Simulation summary

[DFT (r2SCAN)] CaP₃ (calcium triphosphide) in C2/m, #12: interband ε2 (0.5 eV) = 1.8, interband ε2 (0.75 eV) = 1.2, interband ε2 (1 eV) = 1.2, interband ε2 (1.25 eV) = 1.4, interband ε2 (1.5 eV) = 2.4, interband ε2 (2 eV) = 4.5
[DFT (r2SCAN)] In₃Ca₄Ge in Pmm2, #25: reflectance (450 nm) = 45 %, reflectance (550 nm) = 52 %, reflectance (633 nm) = 51 %, reflectance (650 nm) = 53 %
[r²SCAN shifted to the HSE06 gap + spin-orbit coupling] Tl₂KRb₃I₆ in C2/m, #12: refractive index at long wavelengths = 1.92, electronic permittivity = 3.67, refractive index at 589 nm = 2.00, birefringence at long wavelengths = 0.015, birefringence at 589 nm = 0.020, Abbe number = 15
[DFT (r2SCAN)] spinel cadmium indate in Fd3̄m, #227: shear modulus = 47.7 GPa, Young's modulus = 129 GPa, Poisson ratio = 0.35, density = 6.93 g/cm³, hydrostatic bulk modulus = 147 GPa, universal anisotropy index = 0.68 [observed: density = 6.92 g/cm³ (spinel, powder)]
[r²SCAN+U+rVV10 shifted to the HSE06 gap] CdMnH2Cl8 in C2/m: refractive index at 589 nm (along b) = 2.14, refractive index at 589 nm (at 12° from a) = 2.20, refractive index at 589 nm (at 13° from c) = 2.29
[DFT (r2SCAN)] BiPd₂Sc₅ in I4/mcm, #140: quadrupole coupling size (Bi) = 46.0 MHz, highest NQR line (Bi) = 7.67 MHz
[r²SCAN+U+rVV10] MnHgTlCl₅ in C2/c, #15: formation energy = -1.15 eV/atom
[DFT (r2SCAN)] PuNi3-type Ir₃Nd: electrons per atom (filled shells, Nd 5d) = 2.2, band centre from the Fermi level (filled shells, Nd 5d) = -2.84 eV, electrons per atom (filled shells, Ir 5d) = 7.9, band centre from the Fermi level (filled shells, Ir 5d) = -3.03 eV